r2SCAN gives the (001) surface of Th2Ge2AsTe (P4/nmm) (remark: on (001), next to Te and Th) a DFT-r2SCAN reaction barrier for H2 dissociation starting from the free molecule and clean surface of 2.11 eV and a transition-state (TS) energy for H2 splitting at the r2SCAN level of 2.11 eV. r2SCAN gives Mg2Cd15Al2Si6O32 (P-1) a heat of formation of -2.11 eV/atom. r²SCAN+rVV10 gives tetragonal silicon disulfide (I-42d) a calculated band gap of 3.33 eV. r2SCAN predicts that the (001) face of orthorhombic LiNi3Sn2 (Pnnm) (spin-paired calculation) has an electron work function of 4.34 eV. r2SCAN gives the (11-22) surface of LiBaP (P-6m2) a specific surface energy of 0.66 J/m2. r2SCAN predicts that the (111) face of tetragonal TiCoRh2 (P4/mmm) has an electron work function of 4.76 eV. r2SCAN gives orthorhombic KTlLa4O4Te3 (Cmmm) an average volume per atom of 25.2 Å³ per atom. r2SCAN gives the (013) surface of Mo3Ge2Si4 (Immm) an electron work function of 4.41 eV. r2SCAN gives the (11-20) face of rhombohedral LuTa4Re3Os2 (R-3m) a specific surface energy of 3.02 J/m2. r2SCAN predicts that Ir3O7 (P21/c) has a heat of formation of -0.80 eV/atom. r2SCAN gives a neutral B vacancy in Li3BN2 (P21/c) a vacancy-induced change in total magnetic moment of 1 μ_B. r2SCAN predicts that the (010) surface of Sr2SnO4 (Cmce) has a specific surface energy of 0.81 J/m2.